DFT results

Within r2SCAN, ordered ScSe₀.₂₅S₀.₇₅ (No. 65) is found to have an elongation of the equilibrium shape of 1, a flatness of the equilibrium shape of 1.01, a share of the equilibrium shape on its main form of face of 66 %, a mean surface energy of the equilibrium shape of 0.61 J/m², a formation energy of a 5 nm particle of -1.934 eV per atom and a sphericity of the equilibrium shape of 0.81.

Within r2SCAN, LuScO2 (R-3m) is found to have an elongation of the equilibrium shape of 1.28, a flatness of the equilibrium shape of 1, a share of the equilibrium shape on its main form of face of 73 %, a mean surface energy of the equilibrium shape of 1.06 J/m², a formation energy of a 5 nm particle of -2.993 eV per atom and a sphericity of the equilibrium shape of 0.87.